| Formula | Symmetry | Case | Method | Remark | Ionization energy from the highest occupied level of the C-containing surface [eV] |
|---|---|---|---|---|---|
| AlN | P63mc | cleavage through a sheet of C on N sites in the (10-10) plane, wurtzite structure, 1.62 C per nm² or 1 per 4 primitive cells of the plane, neutral cell, cut between atomic planes 1.79 Å apart, with Al and N outermost on both sides, with C on the relaxed surface after cleaving | DFT (r2SCAN) | may depend on the slab's thickness; may be a surface state | 5.15 |